Simulation summary

We ran r2SCAN+D4 on orthorhombic CuHS [Pca2_1, orthorhombic] and found that its density is 3.58 g cm⁻³.
When Li5B4 [P-3m1] is calculated with r2SCAN, the density is 1.13 g cm⁻³, the formation energy with respect to competing phases is 56 meV atom⁻¹, the cohesion energy is 3.79 eV atom⁻¹ and the DOS at EF is 0.21 per eV per atom.
We ran r2SCAN on LiSrBi2Br [I4/mmm] and found that its density is 6.70 g cm⁻³, its formation energy with respect to competing phases is 40 meV atom⁻¹, its cohesion energy is 2.93 eV atom⁻¹ and its DOS at EF is 0.25 per eV per atom.
When Pd2PtCdPb2 [Cmmm] (no spin) is calculated with r2SCAN, the density is 11.93 g cm⁻³, the cohesion energy is 3.70 eV atom⁻¹ and the DOS at EF is 0.45 per eV per atom.
When orthorhombic Ba2PdO3 [Immm, orthorhombic] is calculated with r2SCAN, the density is 6.78 g cm⁻³, the formation energy with respect to competing phases is -72 meV atom⁻¹ and the cohesion energy is 4.98 eV atom⁻¹.
We ran PBEsol on K3Tl5Cu12Te16 [P4/mmm] and found that its density is 7.02 g cm⁻³ and its DOS at EF is 0.46 per eV per atom.
When rhombohedral SrNiF6 [R-3m, rhombohedral] is calculated with r2SCAN+U, the density is 4.48 g cm⁻³ and the formation energy with respect to competing phases is -94 meV atom⁻¹.
When CsPd5PbS2 [P4/mmm] is calculated with PBEsol, the density is 8.82 g cm⁻³ and the DOS at EF is 0.54 per eV per atom.